We ran r²SCAN on Nb36N37 (space group P-6m2) (no spin) and found that its cell volume per atom is 10.7 Å^3/atom.
When Hf$_5$TiN$_6$ (space group P$\bar{3}$m1) is calculated with r²SCAN, the cell volume per atom is 11.4 Å^3/atom.